When Sb on N's site in wurtzite AlN (P63mc) (charge +2, spin 1, about Cs symmetry, nucleus: N with 4 Al at 1.85 to 1.92 Å, 3.15 Å from the atom with the most spin, mean of 2 alike) is calculated with r2SCAN on HSE06 geometries, the C_Q(¹⁴N) is -0.37 MHz and the spin-up minus spin-down electron count in the atom's Voronoi cell is 0.100 electrons.

When a substitutional nickel impurity at the boron site (Ni(B)) in zinc-blende boron nitride (charge +1, spin 1, about Cs symmetry, nucleus: N with 3 B at 1.53 to 1.55 Å and 1 Ni at 1.77 Å, 1.77 Å from the atom with the most spin) is calculated with r2SCAN on HSE06 geometries, the C_Q(¹⁴N) is 0.39 MHz and the spin-up minus spin-down electron count in the atom's Voronoi cell is 0.257 electrons.

We ran r2SCAN on HSE06 geometries on a substitutional gold impurity at the gallium site (Au(Ga)) in GaN (gallium nitride) (charge +1, spin 3/2, about C3v symmetry, nucleus: N with 3 Ga at 1.95 to 1.96 Å and 1 Au at 2.12 Å, 2.12 Å from the atom with the most spin, mean of 4 alike) and found that its C_Q(¹⁴N) is 2.49 MHz and its spin-up minus spin-down electron count in the atom's Voronoi cell is 0.429 electrons.